First-principles data

According to r2SCAN+rVV10, the etch step SF4(g) → F (on 1 Ga) + SF3 (on 1 P) (SF4 breaking its S-F bond) on pristine GaP(110) surface (1.25 nm² slab cell) has a ZPE correction to the reaction energy (separated reactants → product) of 0.00 eV.
According to r2SCAN+rVV10, the etch step (*O)(*Si)(*SiF)SiF + F2(g) → (*O)(*Si)SiF2 + *SiF2 (F2 breaking the Si-Si dimer bond; O inserted in one of its back bonds) on dimerized Si(100)-(2×1) with one terminal Si-F bond per dimer atom (A_cell = 1.18 nm²) has a zero-point energy correction to the reaction energy relative to the separated reactants of 0.09 eV.
At the r2SCAN+rVV10 level, the reaction La-O + HBr → La-Br + H-O of one molecule with one La-O bond in La₂O₃ in the amorphous state (for one 2.41 Å La–O linkage taken as typical, its attacked La having 6 bonds to O and its outgoing O bridging 4 La at 95°, 98° and 110° to the linkage) (remark: a learned potential made the glass; other bonds change too; the molecule falls apart with no barrier; the attacked bond doesn't fully break) shows a zero-point energy correction to the reaction energy (relative to the free gas and the empty glass) of 0.17 eV.
At the r2SCAN+rVV10 level, the reaction La-O + HF → La-F + H-O of one molecule with one La-O bond in La₂Hf₂O₇ in the amorphous state (a single bond of length 2.39 Å selected for low TS energy, target La bound to 8 O, departing O bound to 1 Hf plus 2 La at 100° and 115° from the bond) (remark: a learned potential made the glass; other bonds change too; the molecule falls apart with no barrier; the attacked bond doesn't fully break; the energy may include a settling of the glass) shows a zero-point energy correction to the reaction energy (relative to the free gas and the empty glass) of 0.08 eV.
At the r2SCAN+rVV10 level, the etch step F2(g) → 2 F (together on 1 Hf), with the surface's Hf-O and O-O formed, and O-Hf parted (F2 breaking its F-F bond) on clean amorphous HfO₂ surface (1.19 nm² slab cell) (remark: one patch of a glass that a learned potential made; other bonds change too) shows a ZPE correction to the reaction energy (separated reactants → product) of 0.08 eV.
According to r2SCAN+rVV10, the reaction O-Ta(NMe2)4* → O-TaH(NMe2)3* + MeN=CH2 (β-hydride elimination; following O-H* + Ta(NMe2)5 → O-Ta(NMe2)4* + HNMe2; the grafted Ta is bonded to one O of the surface) on hydroxylated α-cristobalite SiO₂(101) (single silanols, 4.9 OH/nm²) (A_cell = 1.63 nm²) has a ΔZPE (reactants → separated products) of -0.18 eV.
At the r2SCAN+rVV10 level, the reaction Ta-N + HCl → Ta-Cl + H-N of one molecule with one Ta-N bond in Ta₃N₅ in the amorphous state (attack on the Ta of an TaN5 unit at one 1.89 Å bond chosen for a low saddle point, leaving N shared by 3 Ta at 93° and 172° to that bond) (remark: a learned potential made the glass; other bonds change too; the molecule splits at another bond first; the attacked bond doesn't fully break) shows a zero-point energy correction to the reaction energy (relative to the free gas and the empty glass) of 0.16 eV.
At the r2SCAN+rVV10 level, the etch step *W + *OH + HBr(g) → *W-Br + H2O(g) (HBr turning OH into H2O; once the site has reacted with 1 HBr) on W(110) surface with a (2×1) O overlayer at 0.5 ML occupying threefold hollow sites (1.13 nm² slab cell) (remark: other bonds change too) shows a ΔE_ZPE for the reaction, from isolated reactants to isolated products of 0.06 eV.
According to r2SCAN+rVV10, the ligand transfer Cl* + Zn(C2H5)2 → C2H5* + ZnCl(C2H5), which hands C2H5 to a top Mg atom (originally bonded to 5 Cl) on (101̄4)-oriented MgCl₂ surface (1.56 nm² slab cell) (remark: the product has a lower form) has a ΔE_ZPE for the reaction, from isolated reactants to isolated products of -0.03 eV.
According to r2SCAN+rVV10, the etch step *NH + HI(g) → I (held as an anion, near the surface but with no covalent bond to it) + *NH-H (HI splitting its H-I bond) on AlN(101̄0) facet whose top Al atoms each carry one OH and whose top N atoms each carry one H (A_cell = 0.93 nm²) (remark: other bonds change too; the surface is metastable, as it has a lower form) has a zero-point energy correction to the reaction energy relative to the separated reactants of 0.13 eV.
At the r2SCAN+rVV10 level, the reaction Cl* + AlMe2* → AlMe2Cl (ligand's removal by a reducing agent's fragment; following AlMe2Cl → AlMe2* + Cl*; the grafted Al is bonded to three Cu of the surface) on pristine Cu(111) surface (in-plane supercell area 0.88 nm²) shows a zero-point vibrational contribution to the energy of reaction to the separated products of 0.01 eV.
According to r2SCAN+rVV10, the etch step (*AsH)(*Cl)InCl2 → the surface without it + InCl3(g) (InCl3 leaving; once the site has reacted with 3 HCl) on pristine InAs(110) surface (1.57 nm² slab cell) has a ΔZPE for the step to the separated products of -0.03 eV.
At the r2SCAN+rVV10 level, the reaction Hf-O + HCl → Hf-Cl + H-O of one molecule with one Hf-O bond in Hf₂Si₂O₅N₂ in the amorphous state (at one representative 2.22 Å Hf–O bond, attacked Hf coordinated by 4 O and 2 N, leaving O by 1 Si and 2 Hf at 93° and 135° to that bond) (remark: a learned potential made the glass; other bonds change too; the molecule splits at another bond first) shows a zero-point energy correction to the reaction energy (relative to the free gas and the empty glass) of 0.17 eV.
According to r2SCAN+rVV10, the reaction Y-O + H2 → Y-H + H-O of one molecule with one Y-O bond in Y₂O₃ in the amorphous state (for one 2.49 Å Y–O linkage taken as typical, its attacked Y having 5 bonds to O and its outgoing O bridging 4 Y at 102°, 114° and 115° to the linkage) (remark: a learned potential made the glass; other bonds change too; the molecule falls apart with no barrier) has a zero-point energy correction to the reaction energy (relative to the free gas and the empty glass) of 0.21 eV.
At the r2SCAN+rVV10 level, the etch step Br2(g) → 2 Br (each on 1 Cu), with the surface's Cu-Cu formed, and Cu-Cu and Cu-Cu parted (Br2 breaking its Br-Br bond) on clean Cu₂O(111) (A_cell = 1.24 nm²) (remark: the surface is metastable, as it has a lower form) shows a zero-point energy correction to the reaction energy relative to the separated reactants of 0.03 eV.
According to r2SCAN+rVV10, the ligand transfer F* + Al(CH3)3 → CH3* + AlF(CH3)2, which hands CH3 to a top Al atom (originally bonded to 6 F; already with 1 CH3 in place of as many F) on α-AlF3(01-12) at its sixfold site (1.92 nm² cell) (remark: the ligand ends on another atom) has a ΔE_ZPE for the reaction, from isolated reactants to isolated products of 0.03 eV.
At the r2SCAN+rVV10 level, the reaction O-H* + O-HfCl3* → (O)2HfCl2* + HCl (later ligand exchange; following O-H* + HfCl4 → O-HfCl3* + HCl; the grafted Hf is bonded to two O and one OH of the surface) on amorphous Ta2O5 with 4.7 OH per nm² (1.27 nm² cell) (remark: may be largely strain; one patch of a glass that a learned potential made) shows a zero-point vibrational contribution to the energy of reaction to the separated products of -0.13 eV.
At the r2SCAN+rVV10 level, the reaction SiH2CH3* + H* → SiH2* + CH4(g) (elimination from an adsorbed fragment; the group's CH3 leaves with the other site's H) at the two atoms of one dimer (Ge-SiH2CH3 and Ge-H) on otherwise H-covered Ge(001)-2×1 (2.56 nm² cell) (remark: the path's product lies well above the lowest) shows a zero-point vibrational contribution to the energy of reaction to the separated products of 0.00 eV.
According to r2SCAN+rVV10, the etch step XeF2(g) → F (on 3 Ni) + XeF (on 2 Ni) (XeF2 breaking its Xe-F bond) on clean (111) surface of nickel (0.83 nm² slab cell) has a ZPE correction to the reaction energy (separated reactants → product) of -0.01 eV.
According to r2SCAN+rVV10, the ligand transfer F* + SiCl4 → Cl* + SiFCl3, which hands Cl to a top Zr atom (originally bonded to 5 F and 3 O; already with 1 Cl in place of as many F) on fluorinated m-ZrO₂(1̄11) with 18.0 F/nm² (1.33 nm² slab cell) (remark: the product has a lower form; the starting surface has a lower form; the surface is metastable, as it has a lower form) has a ΔE_ZPE for the reaction, from isolated reactants to isolated products of 0.01 eV.
At the r2SCAN+rVV10 level, the reaction Ga-O + HBr → Ga-Br + H-O of one molecule with one Ga-O bond in amorphous Ga2O3 (at one 1.96 Å bond picked for a low transition state, with the attacked Ga bonded to 5 O, and the leaving O to 3 Ga at angles of 95° and 106° to the bond) (remark: a learned potential made the glass; other bonds change too; the molecule falls apart with no barrier; includes a lasting rearrangement of the glass) shows a zero-point energy correction to the reaction energy (relative to the free gas and the empty glass) of 0.16 eV.
At the r2SCAN+rVV10 level, the reaction Si-O + HBr → Si-Br + H-O of one molecule with one Si-O bond in amorphous Si₄₀O₇₀ (SiOₓ, x = 1.75) (one representative reaction site, 1.63 Å bond, target Si linked to 3 O and 1 Si, leaving-group O linked to 2 Si at 147° to that bond) (remark: the glass is a bond-switching model; the attacked bond doesn't fully break) shows a zero-point energy correction to the reaction energy (relative to the free gas and the empty glass) of 0.14 eV.
At the r2SCAN+rVV10 level, the reaction C(CH3)3* → H* + CH2C(CH3)2(g) (β-hydride elimination; the group's β H atom goes to the Al atom that bore the alkyl) at two bonded surface atoms (Al-C(CH3)3 and bare As) on otherwise adsorbate-free AlAs(110) surface (in-plane supercell area 1.36 nm²) shows a zero-point vibrational contribution to the energy of reaction to the separated products of -0.17 eV.
According to r2SCAN+rVV10, the ligand transfer F* + Hacac → acac* + HF, which hands acac to the added Ga atom (originally bonded to 6 F) on GaF₃(011̄2) carrying one additional GaF₃ formula unit (2.01 nm² slab cell) (remark: the product has a lower form) has a ΔE_ZPE for the reaction, from isolated reactants to isolated products of -0.09 eV.
According to r2SCAN+rVV10, the etch step *TaOCl + *Cl → TaOCl2(g) (the Ta is an adatom, and takes Cl from the terrace) on (110) surface of tantalum carrying 4.9 Cl per nm² on the terrace (1.23 nm² slab cell) (remark: the open-shell product is less sure) has a ΔZPE for the step to the separated products of -0.02 eV.
According to r2SCAN+rVV10, the reaction C=C + HCl → C(Cl)-CH of one molecule with one C=C bond in a-C:H network whose H atomic fraction is 36% (represented by C₉₆H₅₄) (at one 1.37 Å bond picked for a low product, with the attacked C bonded to 1 H and 2 C, and the double bond's other C to 3 C at angles of 108° and 127° to the bond) (remark: the glass is a bond-switching model) has a zero-point energy correction to the reaction energy (relative to the free gas and the empty glass) of 0.20 eV.
According to r2SCAN+rVV10, the reaction Nb-O + HF → Nb-F + H-O of one molecule with one Nb-O bond in Nb₂O₅ in the amorphous state (representative scissile bond of 1.83 Å, attacked Nb center 5-fold coordinated by O, departing O 2-fold by Nb with a bond angle of 136°) (remark: a learned potential made the glass; other bonds change too; the attacked bond doesn't fully break) has a zero-point energy correction to the reaction energy (relative to the free gas and the empty glass) of 0.11 eV.
At the r2SCAN+rVV10 level, the etch step ClF3(g) → ClF (near the surface, with no covalent bond to it) + 2 F (each on 1 Si) (ClF3 breaking its Cl-F bond) on bare 4H-SiC(112̄0) (1.07 nm² slab cell) (remark: its electronic state is in doubt) shows a ZPE correction to the reaction energy (separated reactants → product) of 0.02 eV.
At the r2SCAN+rVV10 level, the etch step (*N)SiF3 + CH3F(g) → *N(CH3) + SiF4(g) (CH3F breaking the last Si-N back bond; once the site has reacted with 2 HF) on amorphous Si₃N₄ surface with 4.3 F/nm² and 4.3 NH/nm² (Si site with initial Si-F bond lengths of 1.57, 1.58 and 1.58 Å and Si-N of 1.67 Å, cleavage of the 1.67 Å bond, 1.16 nm² surface cell) (remark: its edge-sharing tetrahedra may be unusually reactive; one patch of a glass that a learned potential made; one site of one small amorphous model; the surface is metastable, as it has a lower form) shows a ZPE(separated products) − ZPE(separated reactants) of 0.02 eV.
According to r2SCAN+rVV10, the reaction Si-H + HBr → Si-Br + H2 of one molecule with one Si-H bond in hydrogenated amorphous SiC with 42 atomic percent hydrogen (simulated as Si₄₀C₄₄H₆₀) (one 1.48 Å bond chosen as representative, whose attacked Si has 1 H, 1 C and 2 Si neighbours and whose leaving H has 1 Si) (remark: the glass is a bond-switching model; includes a lasting rearrangement of the glass) has a zero-point energy correction to the energy of reaction (from the gas-phase molecule and the empty glass, with the by-product released as free gas) of -0.09 eV.
According to r2SCAN+rVV10, the reaction Si-O + HCl → Si-Cl + H-O of one molecule with one Si-O bond in Si₄O₅N₂ in the amorphous state (attack on Si bonded to 3 O and 1 N, cleaving one 1.63 Å bond to O that bridges 2 Si at 131°, site chosen for low TS energy) (remark: a learned potential made the glass; the attacked bond doesn't fully break) has a zero-point energy correction to the reaction energy (relative to the free gas and the empty glass) of 0.14 eV.
At the r2SCAN+rVV10 level, the reaction Mg(C5H5)2(g) → MgC5H5* + C5H5* (dissociative adsorption; MgC5H5 goes to the Ga atom and C5H5 to the N atom) at two top atoms that face each other across a trough (bare Ga and bare N) on clean GaN (112̄0) facet (in-plane supercell area 1.14 nm²) (remark: one fragment hasn't reached its own site) shows a ZPE correction to the reaction energy, separated reactants → product of 0.05 eV.